Simulation summary

ordered CsSn0.5Ge0.5Br3 (P4/m), +2.4% biaxial strain in (100), no Poisson relaxation
functional: PBE
mean electron mass: 0.13 m_e

KBiZr2O6 (Amm2)
functional: PBEsol
mean electron mass: 1.00 m_e

ZnGeO2 (Cmc21)
functional: rev-vdW-DF2
mean electron mass: 0.35 m_e

LaYAl2O6 (I-42m)
functional: r2SCAN
mean electron mass: 0.63 m_e

Ge4SSe3 (P-1)
functional: LDA
mean electron mass: 0.24 m_e

ordered Ga0.5Al0.5Sb0.25P0.25As0.5 (Aem2), biaxially strained by -1.5% in the (010) plane
functional: LDA
mean electron mass: 0.14 m_e

Ga2AlBAs4 (Pm), -0.75% uniaxial strain along [100]
functional: PBE
mean electron mass: 0.20 m_e

ScAlO3 (Pm-3m)
functional: LAK
mean electron mass: 0.66 m_e

silver indium molybdate (AgInMo2O8) (I-4), at p = 15 GPa
functional: PBE
remark: doubtful
mean electron mass: 0.94 m_e

Ruddlesden-Popper strontium orthotitanate, biaxially strained by +2% in the (110) plane
functional: PBEsol
remark: doubtful
mean electron mass: 0.60 m_e

TiSiC2 (P3m1), 38% unlike-species pairs, P3m1 ordering
functional: PBEsol
mean electron mass: 1.11 m_e

ordered Zr0.75Ti0.25O2 (Amm2)
functional: r2SCAN
remark: doubtful
mean electron mass: 2.51 m_e

BaSi6N8 (Imm2), -1% biaxial strain in the (100) plane
functional: r2SCAN
mean electron mass: 1.23 m_e

NaH6TeO6F (R3), -2.4% uniaxial strain along [0001]
functional: r2SCAN
mean electron mass: 0.73 m_e

ordered PbZr0.5Ti0.5O3 (Amm2)
functional: PBEsol
remark: doubtful
mean electron mass: 0.47 m_e

LaYIn2O6 (P3m1), at p = 6 GPa
functional: PBEsol
mean electron mass: 0.33 m_e

tin disulfide (SnS2), atomically thin sheet, under an in-plane biaxial strain of +4%
functional: PBE
mean electron mass: 0.43 m_e

lead indium tantalate (Pb2InTaO6) (Pmm2)
functional: r2SCAN+rVV10
mean electron mass: 0.39 m_e

ordered Ge1.5Si1.5N4 (C2), uniaxial strain ε = +1.2% along [001]
functional: PBE
mean electron mass: 0.39 m_e

corundum-type Mg4Ta2O9 (P-3c1), biaxially strained by -2.4% in the (11-20) plane
functional: PBEsol
mean electron mass: 0.96 m_e

MoSeTe, sheet
functional: PBE
mean electron mass: 0.61 m_e

Sc3AlIn2N6 (P31m), using the Ga3AlIn2N6 cell parameters
functional: PBEsol
mean electron mass: 0.28 m_e

ordered Mg0.5Zn0.5O (R3m), at p = 6 GPa
functional: PBEsol
mean electron mass: 0.25 m_e

ordered Hf0.5Zr0.5Cl4 (P2)
functional: PBE
remark: doubtful
mean electron mass: 5.84 m_e

cubic perovskite cesium germanium tribromide
functional: r2SCAN
mean electron mass: 0.12 m_e

rock-salt SrSe (Fm-3m)
functional: LDA
mean electron mass: 0.36 m_e

B2 potassium iodide
functional: rSCAN
mean electron mass: 0.30 m_e
observed: KI (Fm-3m): electron mass = 0.536 m_e (polaron mass, cyclotron resonance)

MgY2GeO6 (P4/mmm)
functional: PBEsol
mean electron mass: 0.54 m_e

ordered Ga0.5Al0.5As (P3m1), biaxially strained by +3.6% in the (0001) plane
functional: PBEsol
mean electron mass: 0.09 m_e

BaTeF6 (Fdd2), uniaxial strain ε = +1% along [010]
functional: r2SCAN
mean electron mass: 3.83 m_e

GeBi2Sb2Te7 (P3m1)
functional: LDA
remark: doubtful: the gap is so narrow that the bands may be inverted
mean electron mass: 0.10 m_e

In2GeHfO7 (Cm), biaxially strained by +3% in the (001) plane
functional: PBE
mean electron mass: 0.37 m_e